SrGaF5 in Immm was studied in PET-MAD-S 1.6 (machine-learned potential), where its lowest optical phonon at the zone centre (negative if imaginary) equals 25.78 cm⁻¹.
tetragonal Ru2Ni9As in P4/mmm, #123 was studied in PET-OMat-S (machine-learned potential), where its lowest optical phonon at the zone centre (negative if imaginary) equals 87.71 cm⁻¹.
Within GGA-PBEsol, tetragonal ScTiP2 in P4/mmm, #123 is found to have a lowest optical phonon at the zone centre (negative if imaginary) of 150.2 cm⁻¹.
Within GGA-PBEsol, HfAu4Cd in C2/m is found to have a lowest optical phonon at the zone centre (negative if imaginary) of 68.34 cm⁻¹.
hexagonal Sc4AuHgC2 in P-6m2, #187 was studied in PET-OMAD-S (machine-learned potential), where its lowest optical phonon at the zone centre (negative if imaginary) equals 48.12 cm⁻¹.
Within vdW-DF2, cubic TiTcPtAl in F-43m, #216 is found to have a lowest optical phonon at the zone centre (negative if imaginary) of 180.7 cm⁻¹.
orthorhombic Sc2Hf2Pd9Pt3 in Fmm2, #42 was studied in PET-OMat-S (machine-learned potential), where its lowest optical phonon at the zone centre (negative if imaginary) equals 80.64 cm⁻¹.
Within GGA-PBEsol, monoclinic Sc2GeO5 in C2/c, #15 (-2% axial strain in the [010] direction) is found to have a lowest optical phonon at the zone centre (negative if imaginary) of 89.53 cm⁻¹, a mean electronic relative permittivity of 3.994 and a long-wavelength refractive index (mean over directions) of 1.999.
Within GGA-PBEsol, monoclinic Sn4C5 in C2/m, #12 is found to have a lowest optical phonon at the zone centre (negative if imaginary) of 77.70 cm⁻¹.
Within PET-OMat-S (machine-learned potential), InGeBi in Cm is found to have a lowest optical phonon at the zone centre (negative if imaginary) of 20.41 cm⁻¹.
Within PET-OMAD-S (machine-learned potential), tetragonal Mg2HgBN3 in I4/mmm, #139 is found to have a lowest optical phonon at the zone centre (negative if imaginary) of 52.46 cm⁻¹.
hexagonal BaRh3Ge2 in P6/mmm, #191 was studied in GGA-PBEsol, where its lowest optical phonon at the zone centre (negative if imaginary) equals 57.97 cm⁻¹.
tetragonal Fe2Ni9Ge in P4/mmm, #123 was studied in GGA-PBEsol, where its lowest optical phonon at the zone centre (negative if imaginary) equals 109.5 cm⁻¹.
Within r²SCAN, rhombohedral hexalithium uranate in R-3m, #166 ((0001) in-plane biaxial strain of +1%) is found to have a lowest optical phonon at the zone centre (negative if imaginary) of 62.20 cm⁻¹, a mean electronic relative permittivity of 3.032, a long-wavelength refractive index (mean over directions) of 1.741 and a birefringence (extraordinary less ordinary index) of -0.071.
trigonal PdCo2PtSn2 in P3m1, #156 was studied in GGA-PBEsol, where its lowest optical phonon at the zone centre (negative if imaginary) equals 68.83 cm⁻¹.
rhombohedral MgMn4S3Se2 in R3m, #160 was studied in GGA-PBEsol (remark: not the ground state), where its lowest optical phonon at the zone centre (negative if imaginary) equals 31.29 cm⁻¹.
Within r²SCAN, hexagonal Pt7Pd2 in P-62m, #189 is found to have a lowest optical phonon at the zone centre (negative if imaginary) of -63.32 cm⁻¹.
YGa3 in Pm-3m (-1% biaxial strain in the (001) plane) was studied in r²SCAN, where its lowest optical phonon at the zone centre (negative if imaginary) equals 74.51 cm⁻¹.
Within PET-OMat-S (machine-learned potential), MnCo2Fe9 in P4/mmm is found to have a lowest optical phonon at the zone centre (negative if imaginary) of 120.9 cm⁻¹.
Within PET-OMat-S (machine-learned potential), triclinic Ta3Au3Zn3Al2Ga in P-1, #2 is found to have a lowest optical phonon at the zone centre (negative if imaginary) of 49.39 cm⁻¹.
monoclinic lithium orthoantimonate in C2/m, #12 was studied in optPBE-vdW, where its lowest optical phonon at the zone centre (negative if imaginary) equals 198.1 cm⁻¹.
orthorhombic Ni3Au3Ga2 in Pmmm, #47 was studied in MACE-MPA-0 (machine-learned potential), where its lowest optical phonon at the zone centre (negative if imaginary) equals 38.88 cm⁻¹.
Within MACE-MPA-0 (machine-learned potential), tetragonal BaNdV2O5 in P4/mmm, #123 is found to have a lowest optical phonon at the zone centre (negative if imaginary) of 60.39 cm⁻¹.
Within r²SCAN, Ti2FeCo9 in P4/mmm (remark: doubtful) is found to have a lowest optical phonon at the zone centre (negative if imaginary) of 112.2 cm⁻¹.